Within ωB97X-D3(BJ), gaseous TeF6⁻ (doublet, anion of: tellurium hexafluoride) is found to have a ZPVE of 0.281 eV, a smallest harmonic wavenumber of 107 1/cm and a maximum harmonic vibrational wavenumber of 584 1/cm.

gaseous GaCl3(NCMe)⁺ (doublet, cation of: (acetonitrile)trichlorogallium) was studied in ωB97X-D3(BJ), where its ZPVE equals 1.396 eV.

gaseous Hf(NH3)⁺ (doublet, cation of: amminehafnium) was studied in ωB97X-D3(BJ), where its ZPVE equals 1.025 eV, its smallest harmonic wavenumber equals 353 1/cm and its maximum harmonic vibrational wavenumber equals 3510 1/cm.

gaseous MoO(acac)2 (name: bis(acetylacetonato)oxomolybdenum) was studied in ωB97X-D3(BJ), where its ZPVE equals 6.290 eV.

gaseous GaBr (name: gallium monobromide) was studied in ωB97X-D3(BJ), where its ZPVE equals 0.017 eV and its ωe equals 278 1/cm.

gaseous BF3(thf)⁺ (doublet, in loosely held pieces, cation of: trifluoro(tetrahydrofuran)boron) was studied in ωB97X-D3(BJ), where its ZPVE equals 3.478 eV.

gaseous Rh(NH2) (name: amidorhodium) was studied in ωB97X-D3(BJ), where its ZPVE equals 0.634 eV.

gaseous RuCl4⁺ (doublet, cation of: ruthenium tetrachloride) was studied in ωB97X-D3(BJ), where its ZPVE equals 0.152 eV, its smallest harmonic wavenumber equals 64 1/cm and its maximum harmonic vibrational wavenumber equals 517 1/cm.

gaseous Ni(CO)⁺ (doublet, cation of: carbonylnickel) was studied in ωB97X-D3(BJ), where its ZPVE equals 0.203 eV.

Within ωB97X-D3(BJ), gaseous Zr(NHMe)(OMe)3⁻ (doublet, anion of: trimethoxo(methylamido)zirconium) (remark: the ion is at best metastable) is found to have a ZPVE of 4.772 eV.

Within ωB97X-D3(BJ), gaseous Mg(OEt)2 (name: diethoxomagnesium) is found to have a ZPVE of 3.821 eV.

Within ωB97X-D3(BJ), gaseous Mo(CO)(N2) (name: carbonyl(dinitrogen)molybdenum) (remark: a ground state's spin is unsure) is found to have a ZPVE of 0.408 eV, a smallest harmonic wavenumber of 50 1/cm and a maximum harmonic vibrational wavenumber of 2357 1/cm.

gaseous InCl3(NH3)⁻ (doublet, anion of: amminetrichloroindium) was studied in ωB97X-D3(BJ), where its ZPVE equals 1.107 eV, its smallest harmonic wavenumber equals 51 1/cm and its maximum harmonic vibrational wavenumber equals 3649 1/cm.

Within ωB97X-D3(BJ), gaseous WOBr3⁺ (singlet, cation of: tribromooxotungsten) is found to have a ZPVE of 0.179 eV, a smallest harmonic wavenumber of 84 1/cm and a maximum harmonic vibrational wavenumber of 1130 1/cm.

gaseous Nb(NtBu)(NEt2)⁺ (doublet, rearranged, cation of: (tert-butylimido)(diethylamido)niobium) was studied in ωB97X-D3(BJ), where its ZPVE equals 7.294 eV.

Within ωB97X-D3(BJ), gaseous Se(NH2)(OiPr)⁺ (doublet, cation of: amido(isopropoxo)selenium) (remark: the ion is at best metastable) is found to have a ZPVE of 3.388 eV.

gaseous TaCl5(NCMe)⁻ (doublet, anion of: (acetonitrile)pentachlorotantalum) was studied in ωB97X-D3(BJ), where its ZPVE equals 1.448 eV.

Within ωB97X-D3(BJ), gaseous Rh(acac)2 (name: bis(acetylacetonato)rhodium) is found to have a ZPVE of 6.218 eV.

Within ωB97X-D3(BJ), gaseous GaCl2(OiPr)⁺ (doublet, cation of: dichloro(isopropoxo)gallium) (remark: the ion is at best metastable) is found to have a ZPVE of 2.693 eV.

gaseous GeCl2I⁻ (singlet, anion of: dichloroiodogermyl radical) was studied in ωB97X-D3(BJ), where its ZPVE equals 0.074 eV.

gaseous AlF3(NCMe)⁻ (doublet, anion of: (acetonitrile)trifluoroaluminium) was studied in ωB97X-D3(BJ), where its ZPVE equals 1.444 eV.

Within ωB97X-D3(BJ), gaseous ZrCl4(py)⁻ (doublet, anion of: tetrachloro(pyridine)zirconium) is found to have a ZPVE of 2.538 eV.

gaseous P(O)H⁺ (doublet, cation of: hydridooxophosphorus) was studied in ωB97X-D3(BJ), where its ZPVE equals 0.237 eV.

Within ωB97X-D3(BJ), gaseous HfCl(NH2)3⁺ (doublet, cation of: triamidochlorohafnium) is found to have a ZPVE of 2.056 eV.